Fe7GaAl4 in P-3m1, (10-10) surface, 7.0 Å film by HISS -> computed bandgap energy 0.00 eV
InGaNb$_2$O$_8$ in P2, No. 3 by DFT-r2SCAN -> computed bandgap energy 3.64 eV